First-principles data

| formula | space group | method | remark | result |
|---|---|---|---|---|
| NiAs-type PtBi | - | r²SCAN+rVV10 | with most of the surface rearranged | elongation of the equilibrium shape 1.24; flatness of the equilibrium shape 1; share of the equilibrium shape on its main form of face 52 %; mean surface energy of the equilibrium shape 0.95 J/m²; formation energy of a 5 nm particle -0.099 eV per atom; sphericity of the equilibrium shape 0.94 |
| rhombohedral Pb₃CdSe₄ | R-3m | r2SCAN | - | energy of formation -0.7 eV per atom |